According to transition-state theory on RPBE with r2SCAN+rVV10's prefactor, a lone Mn atom adsorbed on Ir(111) with both in-plane lattice constants expanded by 1.5% (remark: not checked against measurements) has a rate per path of hopping in the easiest direction (25 °C) of 1.2e+09 s⁻¹, a rate per path of hopping in the easiest direction (100 °C) of 5.5e+09 s⁻¹, a rate per path of hopping in the easiest direction (250 °C) of 3.2e+10 s⁻¹ and a rate per path of hopping in the easiest direction (400 °C) of 8.5e+10 s⁻¹. According to transition-state theory on PBEsol with r2SCAN+rVV10's prefactor, an isolated Na adatom on Pt(100) (remark: the same calculation in r2SCAN+rVV10 missed its lab check on barriers; only a scale, as the barrier is under 3 kT) has a rate per path of hopping in the easiest direction (400 °C) of 1.4e+11 s⁻¹. According to transition-state theory on r2SCAN+rVV10, an isolated Ti adatom on Rh(100) (remark: this method missed its lab check on barriers; the program warned about an electronic state) has a rate per path of hopping in the easiest direction (25 °C) of 1.9 s⁻¹, a rate per path of hopping in the easiest direction (100 °C) of 510 s⁻¹, a rate per path of hopping in the easiest direction (250 °C) of 300000 s⁻¹ and a rate per path of hopping in the easiest direction (400 °C) of 1e+07 s⁻¹. According to transition-state theory on RPBE with r2SCAN+rVV10's prefactor, an isolated Pd adatom on Cu(100) (remark: the same calculation in r2SCAN+rVV10 missed its lab check on barriers) has a rate per path of hopping in the easiest direction (25 °C) of 37 s⁻¹, a rate per path of hopping in the easiest direction (100 °C) of 5800 s⁻¹, a rate per path of hopping in the easiest direction (250 °C) of 1.8e+06 s⁻¹ and a rate per path of hopping in the easiest direction (400 °C) of 4.5e+07 s⁻¹.